1. β-GaSe (space group P63/mmc, hexagonal), iron incorporated on the selenium sublattice, 1 in every 16 substituted: r2SCAN+D3(BJ) a-axis lattice constant 3.740 Å, cell parameter along the c axis 15.63 Å, average distance from the dopant site to its 3 nearest neighbors 2.554 Å, change in cell volume per atom -3.752 %
2. Pt5NiCu6 (space group Immm, orthorhombic): DFT-PBEsol near-Fermi-level density of states (DOS, window half-width ≈ 0.4 eV) 1.216 states/eV per atom
3. Ga3AlAs3Sb (space group R3m, rhombohedral): SevenNet-0 (machine-learned potential) G_VRH 23.38 GPa, Hill Young's modulus EH 61.38 GPa, c11 88.02 GPa, c12 38.52 GPa, c13 35.00 GPa, c33 98.00 GPa
4. Mg3Ag3Zn2(010) slab (space group Immm, orthorhombic), 11.2-Å-thick slab: DFT-r2SCAN (remark: doubtful) near-Fermi-level density of states (DOS, window half-width ≈ 0.2 eV) 0.252 states/eV per atom
5. LaCo2BP (space group I4mm, tetragonal), potassium incorporated on the lanthanum sublattice, 1 in every 5 substituted: DFT-r2SCAN near-Fermi-level density of states (DOS, window half-width ≈ 0.4 eV) 0.518 states/eV per atom
6. YZnAsO (space group R-3m, rhombohedral): DFT-r2SCAN direction-averaged hole mass mh (harmonic mean) 0.311 m0
7. Ru4Ag2CuNi5 (space group Cm, monoclinic): DFT-HSE06 calculated band gap 0.0 eV
8. Rh4Pt5 (space group I4/mmm, tetragonal): PET-MAD-S 1.6 (machine-learned potential) lowest ω_opt(Γ) (< 0 if imaginary) 100.2 cm^-1
9. Sb4As2S3Se6 (space group P-1, triclinic): DFT (LDA) (remark: doubtful: it includes the strain energy of another functional's geometry) ΔE_mix vs. R-3m Sb2SSe2 and R-3m As2SSe2 14.13 meV/atom
10. AlNbCN (space group P3m1, trigonal), neutral nitrogen-on-aluminum antisite (next to 4 C), pure-element reservoirs, 36-atom supercell: N12 (remark: doubtful: it includes the strain energy of another functional's geometry) formation energy 4.7 eV
11. ScBi2InO6 (space group R3, rhombohedral), tin incorporated on the bismuth sublattice (site 2 of 2), 1 in every 8 substituted: DFT-r2SCAN total spin magnetic moment of the cell 1 μ_B, maximum local spin moment 0.207 μ_B
12. ZrCd3 (space group Pm-3m, cubic), neutral carbon interstitial, 32 atoms per supercell: DFT-r2SCAN greatest distance moved by any host atom 0.159 Å